Q: What does r2SCAN+rVV10 give for Zn-substituted wurtzite BeO (50% cation-site substitution) (stress-free, one quasi-random Be24Zn24O48 cell, lowest unconstrained path found for polarization reversal in 48 formula units)?
A: The volume per cation at the transition state is 18.46 Å^3, the c/a (TS) is 1.634 and the calculated band gap (at the transition state) is 2.68 eV.

Task: estimate the r2SCAN+rVV10 result for beryllium-doped HfO₂ in the polar Pca2_1 phase, Be on 3.12% of cation sites with compensating V_O on 1.56% of O sites ((111) film at 0% biaxial strain, one quasi-random Hf31BeO63 cell, lowest unconstrained path found for polarization reversal in 32 formula units).
Answer: volume per cation at the transition state 33.04 Å^3 and calculated band gap (at the transition state) 4.79 eV

Task: estimate the r2SCAN+rVV10 result for polar Pca2₁ Hf₀.₅Zr₀.₅O₂ with cation-site fractions of 12.5% Y and 6.25% Mo (stress-free, one quasi-random Hf13Zr13Y4Mo2O64 cell).
Answer: V/N_cation 34.19 Å^3 and mean polar displacement of the anions from their fluorite sites 0.264 Å

Task: estimate the r2SCAN+rVV10 result for yttrium-doped HfO₂ in the polar Pca2_1 phase, Y on 6.25% of cation sites with compensating V_O on 1.56% of O sites ((001) film at -3% biaxial strain, one quasi-random Hf30Y2O63 cell, uniform polarization reversal with the polar and spacer layers swapping roles).
Answer: volume per cation at the transition state 32.07 Å^3 and calculated band gap (at the transition state) 4.18 eV

Q: What does r2SCAN+rVV10 give for antipolar orthorhombic (Pbca) ZrO2 with La on 6.25% of the cation sites and compensating vacancies on 1.56% of the O sites (clamped to the polar phase's (111) plane at -1% biaxial strain, in its own lowest orientation, one quasi-random Zr30La2O63 cell)?
A: The V/N_cation is 33.93 Å^3 and the mean in-plane stress (tensile positive) is -3.7 GPa.

Q: What does r2SCAN+rVV10 give for barium-doped HfO₂ in the polar Pca2_1 phase, Ba on 6.25% of cation sites with compensating V_O on 3.12% of O sites ((001) film at -2% biaxial strain, one quasi-random Hf30Ba2O62 cell)?
A: The V/N_cation is 32.85 Å^3, the mean polar displacement of the anions from their fluorite sites is 0.313 Å and the mean in-plane stress (tensile positive) is -8.9 GPa.

Task: estimate the r2SCAN+rVV10 result for Ga-substituted wurtzite Zn₀.₆₇Mg₀.₃₃O (cation-site fraction 8.33%) with compensating cation vacancies (cation-site fraction 4.17%) (stress-free, one quasi-random Zn26Mg16Ga4O48 cell, lowest unconstrained path found for polarization reversal in 48 formula units).
Answer: volume per cation at the transition state 23.28 Å^3, c/a (TS) 1.570 and calculated band gap (at the transition state) 1.66 eV

Task: estimate the r2SCAN+rVV10 result for Mg-doped antipolar orthorhombic Pbca ZrO₂ with 6.25% Mg on the cation sites and 3.12% charge-compensating O vacancies on the O sites (clamped to the polar phase's (001) plane at 0% biaxial strain, in its own lowest orientation, one quasi-random Zr30Mg2O62 cell).
Answer: V/N_cation 33.78 Å^3 and mean in-plane stress (tensile positive) 2.3 GPa

Q: What does r2SCAN+rVV10 give for Ca-doped antipolar orthorhombic Pbca Hf₀.₂₅Zr₀.₇₅O₂ with 3.12% Ca on the cation sites and 1.56% charge-compensating O vacancies on the O sites (stress-free, one quasi-random Zr24Hf7CaO63 cell)?
A: The V/N_cation is 33.66 Å^3.

Task: estimate the r2SCAN+rVV10 result for wurtzite GaN with 4.17% Be and 4.17% Zr on the cation sublattice (stress-free, one quasi-random Ga44Be2Zr2N48 cell, lowest unconstrained path found for polarization reversal in 48 formula units).
Answer: volume per cation at the transition state 23.17 Å^3, c/a (TS) 1.637 and calculated band gap (at the transition state) 2.27 eV

Q: What does r2SCAN+rVV10 give for polar orthorhombic (Pca21) ZrO2 with Mg on 3.12% of the cation sites and Nb on 6.25% of the cation sites (stress-free, one quasi-random Zr29Nb2MgO64 cell, lowest unconstrained path found for polarization reversal in 32 formula units)?
A: The volume per cation at the transition state is 33.77 Å^3 and the calculated band gap (at the transition state) is 3.70 eV.

Q: What does r2SCAN+rVV10 give for strontium-doped HfO₂ in the polar Pca2_1 phase, Sr on 3.12% of cation sites with compensating V_O on 1.56% of O sites ((001) film at +2% biaxial strain, one quasi-random Hf31SrO63 cell, uniform polarization reversal through the tetragonal structure) (remark: the tetragonal structure is no minimum here, so the path may pass by others)?
A: The volume per cation at the transition state is 34.50 Å^3 and the calculated band gap (at the transition state) is 4.60 eV.

Q: What does r2SCAN+rVV10 give for wurtzite AlN with 4.17% Li and 8.33% Si on the cation sublattice (stress-free, one quasi-random Al42Si4Li2N48 cell, lowest unconstrained path found for polarization reversal in 48 formula units)?
A: The volume per cation at the transition state is 20.93 Å^3, the c/a (TS) is 1.615 and the calculated band gap (at the transition state) is 3.73 eV.

Q: What does r2SCAN+rVV10 give for the polar o-phase of Hf₀.₅Zr₀.₅O₂ (Pca2₁) ((011) film at -2% biaxial strain, one quasi-random Hf16Zr16O64 cell, uniform polarization reversal with oxygen crossing the cation planes, through Pbcm)?
A: The volume per cation at the transition state is 32.22 Å^3 and the calculated band gap (at the transition state) is 4.43 eV.

Q: What does r2SCAN+rVV10 give for antipolar orthorhombic (Pbca) ZrO2 with V on 12.5% of the cation sites and N on 6.25% of the anion sites (stress-free, one quasi-random Zr28V4O60N4 cell)?
A: The V/N_cation is 32.94 Å^3.

Q: What does r2SCAN+rVV10 give for antipolar orthorhombic (Pbca) Hf₀.₅Zr₀.₅O₂ co-doped with 3.12 cat.% Sc and 3.12 cat.% P (stress-free, one quasi-random Hf15Zr15ScPO64 cell)?
A: The V/N_cation is 33.40 Å^3.